Computed values

## monoclinic C10H14N2O8P2Zn2 in No. 14, (20-1)-oriented surface, terminated by H (out of C2H), with O (out of CH2O2), H (out of HNO), P (out of CP), HO (out of ZnCH3O), ZnCH2 (out of ZnCH3O), C (out of CP), NO (out of HNO), CH2O (out of CH2O2), C2H, 2 C (out of C2H) and CH2O2 beneath
r²SCAN+rVV10 results
shift of the outer H atoms toward the vacuum, relative to the slab midplane: 0.18 Å

## hexagonal CuBaP in No. 194, (10-10)-oriented surface, terminated by half a layer of Ba, with CuP beneath
r2SCAN results
shift of the outer Ba atoms toward the vacuum, relative to the slab midplane: -0.08 Å

## hexagonal SnRhEr in No. 189, (10-10)-oriented surface, Er-terminated, with Rh beneath
r2SCAN results
shift of the outer Er atoms toward the vacuum, relative to the slab midplane: -0.24 Å

## orthorhombic TlCs2Br5 in No. 62, (101)-oriented surface, terminated by 2 Br, with Cs, TlBr (out of CsTlBr), Cs (out of CsTlBr), Br and 2 Br beneath
r²SCAN+rVV10 results
shift of the outer Br atoms toward the vacuum, relative to the slab midplane: 0.01 Å

## tetragonal In3AgP2Te2 in No. 115, (114)-oriented surface, In-terminated, with PTe beneath
r²SCAN+rVV10 results
shift of the outer In atoms toward the vacuum, relative to the slab midplane: -0.63 Å

## SrSc2O4 in Cmcm, (130) surface, ending in SrO over 2 O
r2SCAN results
shift of the outer O atoms toward the vacuum, relative to the slab midplane: 0.09 Å
shift of the outer Sr atoms toward the vacuum, relative to the slab midplane: 0.03 Å

## La3Pd4 in R-3, (14-50) surface, ending in Pd over La
r2SCAN results
shift of the outer Pd atoms toward the vacuum, relative to the slab midplane: -0.34 Å

## FeB-type manganese monoboride in No. 62, (100)-oriented surface, Mn-terminated, with B beneath
r2SCAN results
shift of the outer Mn atoms toward the vacuum, relative to the slab midplane: -0.05 Å

## monoclinic Sm2SCl4 in No. 15, (311)-oriented surface, terminated by half a layer of Cl, with half a layer of Cl and SCl beneath
r2SCAN results
shift of the outer Cl atoms toward the vacuum, relative to the slab midplane: -0.21 Å

## α-PbO2-type zinc fluoride, (011)-oriented surface, F-terminated, with Zn beneath
r2SCAN results
shift of the outer F atoms toward the vacuum, relative to the slab midplane: 0.15 Å

## rhombohedral Ge2Se3 in No. 166, (01-15)-oriented surface, terminated by half a layer of Ge2Se, with Se beneath
r²SCAN+rVV10 results
shift of the outer Se atoms toward the vacuum, relative to the slab midplane: 0.51 Å

## hexagonal CuLaO2 in No. 194, (10-10)-oriented surface, CuO2-terminated, with 2 La beneath
r2SCAN results
shift of the outer Cu atoms toward the vacuum, relative to the slab midplane: -0.22 Å
shift of the outer O atoms toward the vacuum, relative to the slab midplane: -0.22 Å